First-principles data

Rh4YSi2 (P42/mnm), gallium dopant on a silicon site, 1 of 8 replaced by HSE06 hybrid DFT (remark: doubtful: it includes the strain energy of another functional's geometry) -> substitution energy E_sub 1.0 eV
TiTa2W3 (P4/mmm), Hf substituting for Ta, 1 in 8 by HSE12s -> DOS near E_F (about ±0.4 eV) 0.964 states/eV per atom
In3PSb2 (Cm), (010) facet, 20.1 Å slab by HSE06 hybrid DFT -> calculated E_g (direct) 0.810 eV
ReRb2Cl6 (Fm-3m), (111) facet, 5.7 Å slab by r2SCAN meta-GGA (remark: not the ground state) -> E_vac − E_VBM 5.8 eV
AlPd14Nb (P4/mmm), neutral oxygen interstitial, cell size N_atoms = 32 by MS0 -> DOS near E_F (about ±0.4 eV) 0.919 states/eV per atom
L12 Ni3Pt, (111) facet, 6.2 Å slab by HSE06 hybrid DFT (remark: doubtful) -> E_vac − E_F 4.5 eV
ZrRbKCl4Br2 (I-4) by DFT (PBEsol) -> mean atomic volume 30 Å^3/atom
full-Heusler GaCo2Fe, lead dopant on a cobalt site, 1 of 16 replaced by r2SCAN meta-GGA -> DOS near E_F (about ±0.4 eV) 0.296 states/eV per atom, near-E_F spin polarization 2.57 %, net spin magnetization integrated over the cell 44.96 Bohr magnetons, highest spin moment of any atom 3.092 Bohr magnetons
CdNa2SiSe4 (I-4), (100) facet, 16.7 Å slab by r2SCAN meta-GGA -> E_vac − E_VBM 5.9 eV
GeSiO4 (Cmmm), phosphorus dopant on an oxygen site (next to 2 Ge and 1 Si), 1 of 32 replaced by HISS -> calculated largest eigenvalue gap in the neighborhood of the Fermi level 3.476 eV, calculated energy separation between the highest filled and lowest empty states 3.476 eV, net spin magnetization integrated over the cell 1 Bohr magnetons, highest spin moment of any atom 0.455 Bohr magnetons
Sc3IrRh2Sn3 (P-62m) by DFT-LDA (remark: doubtful: it includes the strain energy of another functional's geometry) -> formation energy from the elements -0.8 eV/atom
CsLiHgSe2 (I-4m2) by PET-OMAD-S (machine-learned potential) -> mean atomic volume 27 Å^3/atom
beta-TiBa2O4, cesium dopant on a barium site (6-fold site), 1 of 8 replaced by DFT (PBEsol) -> net spin magnetization integrated over the cell 1 Bohr magnetons, highest spin moment of any atom 0.370 Bohr magnetons
BiSO (I4/mmm) by r2SCAN meta-GGA -> mean atomic volume 19 Å^3/atom
GaMn3Hf2 (R-3m) by r2SCAN meta-GGA -> a-axis length 4.879 Å, c-axis lattice parameter 12.49 Å
PbAt2 (R-3m), 2D sheet, 1L by TASK -> CBM depth below vacuum 2.9 eV
In2Ba2O5 (C2/m), (001) facet, 17.8 Å slab by HSE06 hybrid DFT -> specific surface energy 1.0 J/m^2
BaOs4Sb12 (Im-3), neutral Sb-on-Os antisite, 34-atom cell, from the pure elements by HSE06 hybrid DFT (remark: doubtful: it includes the strain energy of another functional's geometry) -> E_form 0.5 eV
sigma-Ni2P2O7, (010) facet, 4.9 Å slab by DFT (PBEsol) (remark: not the ground state) -> highest spin moment of any atom 1.562 Bohr magnetons
rock-salt InAs by r2SCAN meta-GGA -> bulk modulus B_0 73 GPa [observed: bulk modulus 40.6 GPa (rock-salt, high-pressure phase, extrapolated to zero pressure, EDXD)]
Au2Sb (P63/mmc), (11-20) facet, 10.4 Å slab by rev-vdW-DF2 -> E_vac − E_F 4.9 eV
AlGa2Pt2 (P-3m1) by HISS -> DOS near E_F (about ±0.4 eV) 0.156 states/eV per atom
PtTa2 (I4/mmm), (101) facet, 13.7 Å slab by TM -> E_vac − E_F 4.3 eV
cubic BiAuCa, (110) facet, 4.8 Å slab by HSE12s -> CBM depth below vacuum 3.2 eV
Ga4NiRuY2 (Amm2), tantalum dopant on an yttrium site (next to 10 Ga and 3 Ni), 1 of 8 replaced by DFT (PBEsol) -> DOS near E_F (about ±0.4 eV) 0.596 states/eV per atom
MgCd3S2Se2 (R3m), (11-20) surface, 4.2 Å film by r2SCAN+D3(BJ)-ATM (remark: doubtful: it includes the strain energy of another functional's geometry) -> specific surface energy 0.5 J/m^2
TlHf2C MAX phase, nitrogen dopant on a carbon site, 1 of 8 replaced by DFT (PBEsol) -> DOS near E_F (about ±0.4 eV) 0.266 states/eV per atom
HgGe2S2 (R-3m) by PET-OMAD-S (machine-learned potential) (remark: without LO-TO splitting) -> highest Γ-point phonon frequency 331 1/cm
MgTa2Se4 (Pnnm) by r2SCAN meta-GGA -> CBM effective mass 0.54 m_e
Sr4As2Te (I41/amd), neutral As vacancy, 28-atom cell, from the pure elements by HSE06 hybrid DFT (remark: doubtful: it includes the strain energy of another functional's geometry) -> E_form 4.2 eV
Ti2NbIn (Fm-3m), (110) surface, 11.6 Å film by DFT (PBEsol) -> DOS near E_F (about ±0.2 eV) 1.170 states/eV per atom
In6Pt4Ba (I-42m) by DFT (PBEsol) -> single-crystal elastic constant C33 186.6 GPa, single-crystal elastic constant C44 51.07 GPa, Poisson's ratio (Voigt–Reuss–Hill average) 0.286, longitudinal wave velocity of the polycrystalline aggregate 3.962 km/s, shear sound speed (polycrystalline) 2.168 km/s, θ_D^el 254.9 K